Simulation summary

crystal & case & theory & remark & lower estimate of log10 of the relative uptake rate, Cu(111) vs. SiOCH, at T = 150 °C & lower estimate of log10 of the relative uptake rate, Cu(111) vs. SiOCH, at T = 250 °C & lower estimate of log10 of the relative uptake rate, Cu(111) vs. SiOCH, at T = 350 °C & upper limit of the common logarithm of the uptake rate on Cu(111) divided by that on SiOCH, 150 °C & upper limit of the common logarithm of the uptake rate on Cu(111) divided by that on SiOCH, 250 °C & upper limit of the common logarithm of the uptake rate on Cu(111) divided by that on SiOCH, 350 °C \\
\hline
bare Cu(111) versus methylated amorphous SiO2 (a model of SiOCH), with 2.8 Si-CH3 and 1.4 OH per nm² & initial uptake of bis(ethylcyclopentadienyl)ruthenium after the inhibitor (dimethylamino)trimethylsilane (100 Pa; a layer with a one-molecule gap in each cell wherever it stays, which leaves SiOCH with none), precursor at 10 Pa & transition-state theory on rev-vdW-DF2//r2SCAN+rVV10 (no better than guessing on published processes) & this method missed its lab check on sticking probabilities; first steps on ideal surfaces, not a film's selectivity; one patch of a glass that a learned potential made; the limits are for a further step that takes 1 s or no time; the slab may have a lower form; this approach missed its lab check on selectivity; uptake on Cu(111) may be too high; uptake on SiOCH may be too high & 12.1 & 11.2 & 8.9 & 17.2 & 13.0 & 10.4 \\